DFT results

We ran LDA on r2SCAN+rVV10 geometries on a substrate-free TiO₂ film (tetragonal rutile, P42/mnm) with (110) orientation and 6 layers of cations ((2×1) slab cell, clean, 2 Lu-for-Ti substitution and 1 V_O per 38 Å² surface unit cell, dopants in the surface cation plane) (remark: not checked against measurements) and found that its solution energy (taking up bixbyite Lu2O3 and giving off rutile TiO2) is 0.551 eV per Lu and its change on doping in the vacuum-level step (face near the dopants minus far face) is -0.52 eV.